{"formula": "HfTaC2", "sg": "R-3m", "case": "(11-20) surface, 8.0 Å film", "xc": "r²SCAN", "mean nearest-neighbour (NN) spacing [angstrom]": 2.166, "height difference between the highest and lowest nuclei in the film [angstrom]": 6.343, "minimum interatomic distance [angstrom]": 2.076}
{"formula": "wurtzite SiGe", "sg": "No. 186", "case": "(11-20) facet, 7.8-Å-thick slab passivated with hydrogen", "xc": "LDA", "ionization potential [eV]": 4.90}
{"formula": "Sb4Se3SI4", "sg": "Pm", "xc": "GGA-PBEsol", "remark": "doubtful: the cell and its end members may not have kept one structure", "energy relative to the composition-weighted average of SbSI and SbSeI in their P21/m forms [meV atom⁻¹]": 1.035}
{"formula": "Al5SbPAs3", "sg": "Cm", "xc": "GGA-PBEsol", "remark": "doubtful", "conduction-band effective mass [m₀]": 0.33}
{"formula": "GaAlO3", "sg": "No. 155", "case": "neutral Al vacancy, 40-atom supercell, referenced to the pure elements", "xc": "PBEsol+D3", "remark": "doubtful: it includes the strain energy of another functional's geometry", "energy of formation [eV]": 12.44}
{"formula": "WVN2", "sg": "No. 44", "case": "(100) facet, 5.7-Å-thick slab", "xc": "GGA-PBE", "density of states N(E) averaged over approximately EF ± 0.2 eV [states/eV per atom]": 0.701}
{"formula": "rock-salt germanium carbide", "sg": "No. 225", "case": "(001) facet, 4.3-Å-thick slab", "xc": "GGA-PBEsol", "E_vac − EF [eV]": 4.67}
{"formula": "Sn2CuAu", "sg": "No. 58", "case": "(010) facet, 10.9-Å-thick slab", "xc": "GGA-PBEsol", "surface formation energy [J/m2]": 0.77}